DFT results

Q: What does hybrid DFT (HSE06) give for ordered SrTe0.5S0.5 in P4/mmm, tetragonal (remark: doubtful: it includes the strain energy of another functional's geometry)?
A: The SrS–SrTe mixing energy (Fm-3m endmembers as reference) is 104.0 meV/atom.